Formula; Case; Theory; Remark; Result
a-HfO₂ (F coverage: 6.7 nm⁻²); "reaction [C2H6N]* + MoO2Cl2 → Cl* + [C2H6N]MoO2Cl at a full inhibitor layer of (dimethylamino)trimethylsilane (bound by SiMe3(NMe2) + F* → C2H6N* + SiC3H9F; 2.5 per nm²), less one molecule per cell,, cell footprint 1.19 nm²"; ωB97M-V//r2SCAN+rVV10; "not checked against measurements; one patch of a glass that a learned potential made; the slab has a lower form"; "transition-state energy referenced to the reactants at infinite separation 0.80 eV; barrier height measured from the adsorbed state 2.15 eV"
amorphous SiO₂ surface with an OH density of 4.1 nm⁻²; "reaction O-H* + Ru(tmm)(CO)3 → O-Ru(CO)3(tmm·H)* (Ru(tmm)(CO)3 = tricarbonyl(trimethylenemethane)ruthenium) at a full inhibitor layer of (dimethylamino)dimethyl(3,3,3-trifluoropropyl)silane (bound by SiMe2(C2H4CF3)(NMe2) + H* → SiC5H10F3* + C2H7N; 2.1 per nm²), A = 1.45 nm², P = 10 Pa"; transition-state theory on r2SCAN+rVV10; "not checked against measurements; from a constrained structure, not a true saddle; one patch of a glass that a learned potential made; the slab has a lower form; with estimated vibrations"; "k_B T² d ln k/dT for the reaction from the adsorbed state at 250 °C 1.48 eV; log10(ν / s⁻¹) of the reaction out of the adsorbed state at 250 °C 11.9; log10 of the first-order rate constant for reaction of the adsorbed species, in s⁻¹, at 250 °C -2.3; log10 of the reverse rate constant in s⁻¹ at 250 °C 5.1; log10 of forward reaction events per site per second at 250 °C, disregarding the reverse reaction -10.6"
bare Cu(111); "reaction [C4H11O3Si]H* + Hf(NMe2)4 → [C4H11O3Si]Hf(NMe2)3* + HNMe2 (Hf(NMe2)4 = tetrakis(dimethylamido)hafnium) at a full inhibitor layer of butyltrihydroxysilane (bound by Si(nBu)(OH)3 → SiC4H11O3* + ½ H2; 5.4 per nm²), 1.48 nm² cell, gas at 10 Pa"; transition-state theory on optB88-vdW//r2SCAN+rVV10; "not checked against measurements; from a constrained structure, not a true saddle; the reference layer relaxed to a lower form; with estimated vibrations"; log10 of the first-order rate constant for reaction of the adsorbed species, in s⁻¹, at 250 °C -34.3
bare Ru(0001); reaction Co(iPr-amd)2 → Co(iPr-amd)* + iPr-amd* (Co(iPr-amd)2 = bis(N,N'-diisopropylacetamidinato)cobalt), 1.57 nm² cell; optB88-vdW//r2SCAN+rVV10; "r2SCAN+rVV10 missed its lab check on barriers; a higher saddle may lie on the way; crowded by its periodic images; the adsorbed molecule has a nearly broken bond"; barrier height measured from the adsorbed state 0.18 eV
pristine (100) surface of TiN; reaction MoO2(acac)2 → MoO2(acac)* + acac* (MoO2(acac)2 = bis(acetylacetonato)dioxomolybdenum), cell footprint 1.78 nm²; r2SCAN+rVV10; "this method missed its lab check on barriers; a higher saddle may lie on the way; the saddle may be that of another motion"; transition-state energy referenced to the reactants at infinite separation -4.56 eV
amorphous Al₂O₃ surface with an OH density of 7.2 nm⁻²; "reaction C4H10O3P* + H2O → BuPO3H2 + OH* at a full inhibitor layer of butylphosphonic acid (bound by BuPO3H2 + OH* → PC4H10O3* + H2O; 5.4 per nm²), A = 1.11 nm², P = 10 Pa"; transition-state theory on ωB97M-V//r2SCAN+rVV10; "r2SCAN+rVV10 missed its lab check on layers' densities and losses; an upper limit; one patch of a glass that a learned potential made; other bonds change too; the loss may only thin the layer; the reference surface relaxed to a lower form; the slab has a lower form"; "base-10 logarithm of the per-site net rate in s⁻¹ at 150 °C, assuming no competing reactions -10.8; base-10 logarithm of the per-site net rate in s⁻¹ at 250 °C, assuming no competing reactions -7.4; base-10 logarithm of the per-site net rate in s⁻¹ at 350 °C, assuming no competing reactions -6.0; base-10 logarithm of the per-site net rate in s⁻¹ at 450 °C, assuming no competing reactions -5.2"
pristine W(110); "tetrakis(dimethylamido)hafnium adsorbed on a full inhibitor layer of pinacolborane (bound by HBpin → BC6H12O2* + ½ H2; 2.7 per nm²), A = 1.48 nm², P = 10 Pa"; transition-state theory on r2SCAN+rVV10; "not checked against measurements; with estimated vibrations"; base-10 logarithm of the equilibrium fractional coverage of the intact adsorbate at 250 °C, without reactions -8.7